Calculated properties

formula & space group & method & remark & formation energy [eV per atom] & measured \\
\hline
GaInNAs & Pmn21 & r²SCAN+rVV10 & - & -0.29 & - \\
Ti$_4$AuC$_2$Sb & P-6m2, no. 187 & LAK & doubtful: it includes the strain energy of another functional's geometry & -0.66 & - \\
Ta6AgAu3 & Amm2 & SCAN+rVV10 & doubtful: it includes the strain energy of another functional's geometry & -0.16 & - \\
Al$_3$BN$_3$Sb & P3m1, no. 156 & HSE06 & - & -0.62 & - \\
Sc$_6$AlN$_7$ & Immm, no. 71 & WC & doubtful: it includes the strain energy of another functional's geometry & -2.19 & - \\
KH$_2$I & Pmmn, no. 59 & r2SCAN & doubtful: it includes the strain energy of another functional's geometry & -0.88 & - \\
WNi & Cmcm & HSE06 & - & 0.17 & - \\
InGa$_4$Sb$_3$Te$_3$ & Pmm2, no. 25 & LAK & doubtful: it includes the strain energy of another functional's geometry & -0.32 & - \\
Zr$_4$N$_3$ & R-3m, no. 166 & r2SCAN & - & -1.71 & - \\
SrLi$_2$Te$_2$ & I4/mmm, no. 139 & revTPSS & doubtful: it includes the strain energy of another functional's geometry & -1.31 & - \\
YAlSe$_3$ & P3m1, no. 156 & mBEEF & doubtful: it includes the strain energy of another functional's geometry & -1.47 & - \\
HfMoSe3Te & P3m1 & TM & doubtful: it includes the strain energy of another functional's geometry & -0.84 & - \\
gallium(III) selenide (Ga$_2$Se$_3$) & Cm, no. 8 & r2SCAN & - & -0.70 & Ga2Se3 (phase not stated): formation enthalpy = -406 kJ/mol, or -0.841 eV/atom (298 K, emf cell) \\
Cu$_5$In & P-62m, no. 189 & MACE-MPA-0 (machine-learned potential) & - & 0.01 & - \\
SrLa$_2$Ga$_3$ & P4/mmm, no. 123 & vdW-DF3-opt1 & - & -0.52 & - \\
Mg$_2$CdZn$_2$S$_5$ & R3m, no. 160 & LDA & doubtful: it includes the strain energy of another functional's geometry & -1.07 & - \\
mercuric fluoride (HgF$_2$) & Pnma, no. 62 & PBEsol & - & -1.39 & HgF2 (Fm-3m): formation enthalpy = -422.58 kJ/mol (298 K) \\
Ba$_4$MgZn & P4/mmm, no. 123 & PBEsol & - & -0.08 & - \\
Nb$_2$Ta$_2$CN$_3$ & Pm, no. 6 & SevenNet-l3i5 (machine-learned potential) & - & -0.91 & - \\
Ba2CuAg3O4 & C2/m & MACE-MPA-0 (machine-learned potential) & - & -1.28 & - \\
LaScSi & P4/nmm & LAK & - & -0.63 & - \\
PtAg & Pmmn, no. 59 & mBEEF & - & 0.00 & - \\
Cd2GeTe4 & I-4 & vdW-DF3-opt2 & - & -0.21 & - \\
CaAg2S4 & I41/a & r²SCAN+D3(BJ) & - & -0.68 & - \\
Ti6PdSn & Pm-3 & rVV10 & - & -0.27 & - \\
SZO (SrZrO$_3$) & R-3c, no. 167 & HSE06 & - & -3.46 & SrZrO3 (Pnma): formation enthalpy = -422.6 kcal/mol (298 K) \\
LaAl4 & I4/mmm & PET-OMAD-S (machine-learned potential) & - & -0.25 & LaAl4 (β'): formation enthalpy = -176 kJ/mol \\
Ga3Al2N3P2 & R3m & LDA & doubtful: it includes the strain energy of another functional's geometry & -0.61 & - \\
yttrium orthovanadate (YVO$_4$) & P2/c, no. 13 & PBEsol & doubtful: it relaxed to a cell whose proportions differ from the given one's by over 8% & -3.05 & - \\
Fr$_2$MoOBr$_5$ & I4mm, no. 107 & HSE06 & - & -1.50 & - \\
CaMo$_2$O$_4$ & I4$_1$/amd, no. 141 & rSCAN & doubtful: it includes the strain energy of another functional's geometry & -2.24 & - \\
RbZnInBr$_6$ & P312, no. 149 & optPBE-vdW & - & -1.30 & - \\